Formula; System; Functional; Remark; Transition level above valence band of 4H-SiC (+2/+1) [eV]
Si_C near the 4H-SiC(11-20)/SiO2 interface; in 4H-SiC, d = 2.0 Å from interface 2, site CN = 4 (Si); HISS; "one site in one model; a metastable level in HSE06; includes a wider rearrangement of the stack; not converged with the cell's size; its depth differs with its charge; the same calculation in HSE06 missed its lab check"; 1.67